HCHO adsorbate on Ir(111) precovered with ethylcyclopentadienyl at an areal density of 1.9 nm⁻², surface cell area 1.61 nm²
functional: RPBE//rev-vdW-DF2
remark: the same calculation in rev-vdW-DF2 missed its lab check on clean surfaces
adsorption energy (negative values indicate binding): -0.02 eV

zinc-blende GaAs (space group F-43m), W_i, charge +1, spin 1/2, about C3v symmetry, nucleus: Ga with 4 As at 2.44 to 2.48 Å, 4.68 Å from the atom with the most spin, mean of 6 alike
functional: r²SCAN on HSE06 geometries
remark: the isotropic part lacks core polarization; in a test radical the isotropic part was over 25% off the all-electron value
isotropic hyperfine parameter a(⁶⁹Ga): -11.0 MHz
b(⁶⁹Ga) (axial hf term, A∥ = a + 2b): -0.54 MHz

P at the coherent Cu(111)/bilayer h-BN interface, most open Cu site substituted (one solute per 0.66 nm²), 1:1 commensurate cells, misorientation 0°, BN strains 0.7% and 0.7%
functional: r²SCAN+rVV10
remark: not checked against measurements; an idealized interface, with no sites tried inside the BN
segregation energy relative to a substitutional site in bulk Cu (negative = favorable segregation): -1.03 eV

2H-MoS2, nearest-neighbor Se_S–V_S pair, 2H polytype, experimental lattice constants, charge state 0
functional: r²SCAN
remark: such values missed their lab check, which had only other elements
S 2p binding-energy shift from the defect-free crystal in the initial-state approximation (average of 2 atoms 5.2 Å from the defect center): 0.07 eV
S 2p binding energy shift relative to defect-free bulk in the initial-state approximation (single atom 5.7 Å from the defect centre): 0.07 eV

β-Ga2O3 (space group C2/m), Be on Ga's site, on the Ga site with 4 O neighbours at a mean 1.84 Å, net spin 1 μB at charge 0 and 0 μB at charge -1
functional: HSE
remark: the carrier changes its orbital on the way; the host also self-traps holes; such barriers missed their lab check, and real ones can be far lower
Marcus barrier for hole capture in charge state -1: 0.01 eV

reaction Ta(CH3)3Cl2* → Ta(CH2)(CH3)2Cl2* + H* on Si-terminated TaSi2(10-12) precovered with 6.5 CH3 per nm², surface cell area 1.53 nm²
functional: r²SCAN+rVV10//rev-vdW-DF2
remark: the same calculation in rev-vdW-DF2 missed its lab check on clean surfaces' barriers; the surface itself rearranges; the layer rearranges into a higher form than its reference, and a lower one may exist; a lower path, on which other bonds change too, may exist
transition-state energy relative to the adsorbed reactant: 1.73 eV
transition-state energy referenced to the vapor-phase reactant: 1.15 eV

amorphous InZnO_x (In/Zn = 1/1), O atom (bonded to 2 In and 2 Zn; 3.00 Å from the defect) at interstitial H (charge -1; as H on metal; nearest metals Zn at 1.6 Å, Zn at 1.6 Å, In at 2.9 Å, In at 2.9 Å and In at 3.2 Å)
functional: r²SCAN
remark: such values missed their lab check; a learned potential made the glass; usually not the lowest form at this charge; includes a lasting rearrangement of the glass
¹⁷O quadrupolar coupling constant C_Q: 2.65 MHz
quadrupolar asymmetry parameter ηQ: 0.87

o-HfO2 (space group Pca21), nearest-neighbor F_O–Ti_Hf pair, charge +2, spin 1/2, on the O site with 3 Hf at a mean 2.10 Å, about C1 symmetry, nucleus: O with 3 Hf at 2.01 to 2.20 Å, 4.98 Å from the atom with the most spin
functional: PBEsol on HSE06 geometries
remark: the electron may be partly the host's own
Fermi contact hyperfine coupling a_iso of ¹⁷O: -2.51 MHz
¹⁷O dipolar hyperfine coupling T (A∥ = a_iso + 2T): -4.77 MHz
electric quadrupole interaction constant eQV_zz/h of O-17: 1.53 MHz
Voronoi spin population of the atom: 0.030 electrons

aqueous Sn(OH)3-OSn(OH)3 + H3PO4 reaction (Sn–O cleavage, SnO2 cluster model), 1 M etchant, 2 extra explicit solvent waters, competing path to the lowest found, bond from metal to incoming group forms first
functional: ωB97M-V/C-PCM//B3LYP-D4
remark: this method missed its lab check; the metal has fewer neighbors than in many solids, so may react far more easily than its film; the metal may hold too few waters; ωB97M-V's barriers on metals are below measured ones; forms with a further bridge, which can be much lower, were left out
activation free energy at 25 °C (largest rise from the reactants or any earlier minimum): 66.1 kJ/mol

protolytic elimination of HCl from Nb(NH2)Cl4 + NH3 to form Nb(NH2)2Cl3 in the gas phase
functional: ωB97M-V//ωB97X-D3(BJ)
Eckart tunneling correction factor for the highest transition state at 100 °C: 1
Eckart tunneling correction factor for the highest transition state at 200 °C: 1
Eckart tunneling correction factor for the highest transition state at 300 °C: 1
Eckart tunneling correction factor for the highest transition state at 400 °C: 1

cubic AlAs, V_As, spin state with total moment 1 μB for defect charge 0 and 0 μB for defect charge -1
functional: DD-r²SCAN
remark: one charge is never the lowest (negative U); such values missed their lab check
FWHM at 0 K of the luminescence from electron capture by a centre of charge 0: 0.23 eV
FWHM at 0 K of the luminescence from hole capture by a centre of charge -1: 0.22 eV

gas-phase dissociative ionization e⁻ + ScPhCl2 → ScPhCl + Cl⁺ + 2 e⁻
functional: ωB97M-V//ωB97X-D3(BJ)
remark: not checked against measurements
thermodynamic threshold (T = 0 K): 18.22 eV

2H-AlN, Mo_Al, charge +1, spin 1, about C3v symmetry, nucleus: Mo with 4 N at 1.96 to 2.06 Å, part of the defect and with the most spin
functional: HSE
remark: transition-metal guests' couplings missed their lab check; the orbital term is left out, and may be large
a_iso for molybdenum-95: 73.8 MHz
anisotropic ⁹⁵Mo hyperfine constant b (A∥ = a + 2b): -8.94 MHz

2H-WS2, nearest-neighbor C_S–V_S pair, 2H polytype, at the measured lattice, charge -1, Cs but nearly C3v symmetry, local vibrational mode: the highest of 3
functional: r²SCAN
fractional contribution of the defect's carbon atom to the kinetic energy of the mode: 0.96
angle between the c axis and the displacement of the defect C atom: 89 deg

Mo(N(CH3)2)4 adsorbed on Mo(110) at a precoverage of 14.3 Zn per nm², surface cell area 1.75 nm²
functional: rev-vdW-DF2
sum of net atomic Bader charges over the adsorbate: 0.31 e
change in work function due to adsorption: -1.39 eV
highest unscaled harmonic adsorbate frequency ω_max: 3010 cm-1

interstitial O in amorphous In-Ga-Zn oxide (In:Ga:Zn = 2:1:2), charge -1, with O bonded to In at 2.05 Å, In at 2.08 Å, In at 2.15 Å
functional: r²SCAN
remark: a learned potential made the glass
net Bader charge of that oxygen atom: -1.15 e

β-Si3N4 (space group P63/m), Hf on Si's site next to a vacancy of N, on the N site with 3 Si neighbours at a mean 1.74 Å, net spin 1 μB at charge -2 and 0 μB at charge -3
functional: HISS
remark: such barriers missed their lab check, and real ones can be far lower
classical activation energy for electron capture at charge -2, from the CC diagram: 0.05 eV
electron capture barrier from Marcus theory (initial charge state -2): 0.09 eV

amorphous InZnO_x (In/Zn = 2/1), O atom (bonded to 4 In; 2.63 Å from the defect) at an O vacancy (charge 0; the missing O was bonded to 3 In and 1 Zn; nearest metals In at 1.2 Å, In at 2.2 Å, In at 2.4 Å, Zn at 2.6 Å and In at 3.6 Å)
functional: HSE06 on r²SCAN geometries
remark: such values missed their lab check; a learned potential made the glass; it may ionize in a larger cell
¹⁷O quadrupolar coupling constant C_Q: -2.14 MHz

one Al adatom at the A step of Ni(111), the step with a square microfacet
functional: transition-state theory on r²SCAN+rVV10 with RPBE's prefactor
remark: this method missed its lab check on barriers; only a scale, as the barrier is under 3 kT
k_terrace per path for hopping (T = 25 °C): 2.2e+11 s⁻¹
k_terrace per path for hopping (T = 100 °C): 3.7e+11 s⁻¹
k_terrace per path for hopping (T = 250 °C): 6.7e+11 s⁻¹
k_terrace per path for hopping (T = 400 °C): 9.2e+11 s⁻¹

HfN (space group Fm-3m), tensile axis ∥ [111], all other σij = 0
functional: r²SCAN
remark: past the first instability in r2SCAN
minimum acoustic wave modulus ρv_min² (20% strain in tension): 14.5 GPa
minimum acoustic wave modulus ρv_min² (22.5% strain in tension): -11.5 GPa
minimum acoustic wave modulus ρv_min² (25% strain in tension): -37.1 GPa
minimum acoustic wave modulus ρv_min² (37.5% strain in tension): -143.9 GPa

bixbyite In2O3 (space group Ia-3), Se_O, total magnetic moment 1 μB for q = +3 and 0 μB for q = +2, metastable configuration at q = +2
functional: HSE
remark: it has rearranged away from the named sites; one charge is never the lowest (negative U)
(+3/+2) thermodynamic transition level above the valence band edge: 1.11 eV
(+3/+2) thermodynamic transition level below the conduction band edge: 1.49 eV

a shorted capacitor of polar (Pca21) HfO2 (001) between Ti-ended TiC(111) electrodes, 8 cation planes thick, rock-salt TiC strained to fit the film, abrupt single-domain model, polarization counted from cubic fluorite
functional: RPBE on r²SCAN+rVV10 geometries
remark: the same calculation in HSE06 missed its lab check; the film became distorted at an interface
φBn at the interface where P points from the electrode into the film: 1.02 eV
electron injection barrier at the electrode to which the polarization points: 0.52 eV
hole Schottky barrier height with polarization pointing away from the interface: 3.51 eV
hole barrier Φh at the interface with positive bound polarization charge: 4.01 eV

free-standing ZrO2 slab (parent phase: monoclinic P21/c, orientation: (-111), cation layers: 6), bare, doped with 1 Y for Zr and 1 interstitial H per 44 Å² cell, dopants in the middle layers
functional: r²SCAN+rVV10
remark: not checked against measurements
mean Δ bond vector, doped vs undoped, cation layer 1 from the surface, symmetrized over both faces: 0.02 Å
mean Δ bond vector, doped vs undoped, cation layer 2 from the surface, symmetrized over both faces: 0.04 Å
mean Δ bond vector, doped vs undoped, cation layer 3 from the surface, symmetrized over both faces: 0.09 Å

alpha-Ge, nearest-neighbor Bi_Ge–N_Ge pair, at the measured lattice, charge 0, C3v symmetry, local vibrational mode: the only one, 2-fold degenerate
functional: HSE
harmonic vibrational frequency (64-site supercell, single k-point): 586 cm-1

pristine rutile GeO2(110) after substitution of 2 F for each of 0.9 O/nm², reaction O(surface) + F2(g) → 2 F(surface) + 1/2 O2(g), 1.07 nm² surface cell
functional: rev-vdW-DF2//r²SCAN+rVV10
remark: not checked against measurements; sensitive to the slab's thickness
coverage-averaged reaction energy, 0 → this coverage: -4.34 eV

In interstitial near the amorphous HfO2/amorphous InGaZn4O7 interface, 6.8 Å into the amorphous InGaZn4O7 from interface 1, bonded to 5 O at charge +3
functional: HSE
remark: one site in one model; shallow levels aren't counted; includes a wider rearrangement of the stack; the defect moves or rebonds away from this site
charge state stable throughout the band gap of amorphous InGaZn4O7: 3 e

chlorinated α-Al2O3(0001), with 5.1 terminal Cl and 5.1 bridging OH per nm², recoil ejection of OH from the surface, whole OH group kicked along the outward surface normal, 3 O–Al bonds to the surface, group's O atom 2.63 Å below the topmost atom, 1.37 nm² cell, 0 K
functional: r²SCAN molecular dynamics
remark: not checked against measurements; it passes close to another atom; the threshold for a recoil of one of its atoms alone could be quite different
minimum recoil energy for ejection: 10.4 eV
threshold recoil energy as a multiple of the removal energy without relaxation: 1.48

H2O(ads) → OH(ads) + H(ads) on Ru(10-15) with 2.2 nm⁻² of preadsorbed trimethylenemethane, 1.35 nm² cell, tmm: trimethylenemethane
functional: harmonic transition-state theory on r²SCAN+rVV10//rev-vdW-DF2
remark: the same calculation in rev-vdW-DF2 missed its lab check on clean surfaces' barriers; the layer has a lower arrangement that the search missed; counts from the reactant's rearranged layer; the search may have missed a lower arrangement of the layer; any barrier to entering the layer is left out
decadic logarithm of the reactive sticking coefficient at 300 °C in the absence of blocking by the layer: -1.4

hydroxylated (101) face of α-cristobalite SiO2 with 4.9 OH nm⁻² present as single silanols, band of the Si-O stretch of OH bonded to Si (mixed with the bend of OH bonded to Si; motion of the slab's own bonds; 6 modes per cell) at the reacting site before the step O-H* + SiMe3(NEt2) → O-SiMe2(NEt2)* + CH4, cell area 1.6 nm²
functional: r²SCAN+rVV10
average bond length for the stretching mode: 1.630 Å
interatomic force constant along the bond axis, from the Cartesian Hessian: 26.3 eV/Å²
relative contribution of the named vibration to the band: 55 %

amorphous 3:1:1 indium-gallium-zinc oxide, In atom (bonded to 6 O; to 5 O without the defect; 3.85 Å from the defect) at an O vacancy (charge 0; the missing O was bonded to 2 In and 2 Zn; nearest metals In at 1.6 Å, In at 1.8 Å, Zn at 2.3 Å, Zn at 2.5 Å and Zn at 3.2 Å)
functional: r²SCAN
remark: such values missed their lab check, which had only other elements; a learned potential made the glass; includes a lasting rearrangement of the glass
¹¹⁵In nuclear quadrupole coupling constant (C_Q): 287 MHz
quadrupolar asymmetry parameter ηQ: 0.47

TiAlN2 (space group I41/amd), C_i, minimum-energy C_N kick-out configuration, C adjacent to 1 N, N host atoms displaced from lattice sites, C from diamond
functional: r²SCAN
remark: not checked against measurements
solution energy without ZPE correction: 4.70 eV

unsupported (001) nanosheet comprising 6 cationic layers of orthorhombic Pca21-ZrO2, polar axis c, 1×2 cell, 2 OH⁻ on the positive face and 2 H⁺ on the negative face, co-doped with 1 Nb for Zr and 1 N for O per 53 Å² cell, dopants in the outermost cation layer at the negative face
functional: LDA on r²SCAN+rVV10 geometries
remark: not checked against measurements
solution energy of Nb taking up monoclinic NbON and giving off monoclinic ZrO2: -0.494 eV per Nb